Within PBEsol on rescaled r²SCAN geometries, C trapped at a vacancy of Si in NiSi2 in Fm-3m (remark: not checked against measurements) is found to have a log10 of the vacancies per host atom needed to trap half of the C (100 °C) of -12.8, a log10 of the vacancies per host atom needed to trap half of the C (400 °C) of -7.0 and a log10 of the vacancies per host atom needed to trap half of the C (800 °C) of -4.3.
C trapped at a vacancy of B in HfB2 in P6/mmm was studied in r²SCAN+rVV10 on rescaled r²SCAN geometries (remark: not checked against measurements), where its log10 of the vacancies per host atom needed to trap half of the C (100 °C) equals -85.2, its log10 of the vacancies per host atom needed to trap half of the C (400 °C) equals -47.3 and its log10 of the vacancies per host atom needed to trap half of the C (800 °C) equals -29.8.
C trapped at a vacancy of N in NbN in P-6m2 was studied in PBEsol on rescaled r²SCAN geometries (remark: not checked against measurements), where its log10 of the vacancies per host atom needed to trap half of the C (100 °C) equals -106.9, its log10 of the vacancies per host atom needed to trap half of the C (400 °C) equals -59.1 and its log10 of the vacancies per host atom needed to trap half of the C (800 °C) equals -36.9.